formula & case & theory & result \\
\hline
MeOH adsorbed on bare Ge(111), with adatoms and rest atoms (2×2) & coverage 0.60 per nm², intact & r²SCAN+rVV10 & deformation energy of the surface 0.04 eV; deformation energy of the adsorbate 0.01 eV; interaction energy of the deformed adsorbate and surface -0.46 eV; nonlocal dispersion term of the adsorption energy -0.14 eV; zero-point energy change on adsorption 0.03 eV; highest harmonic wavenumber of the adsorbate 3557 cm-1 \\
acetic acid adsorbed on β-Si3N4(0001) with 6.0 Si-H and 6.0 NH per nm² & coverage 0.67 per nm², intact & r²SCAN+rVV10 & deformation energy of the surface 0.03 eV; deformation energy of the adsorbate 0.01 eV; interaction energy of the deformed adsorbate and surface -0.60 eV; nonlocal dispersion term of the adsorption energy -0.20 eV \\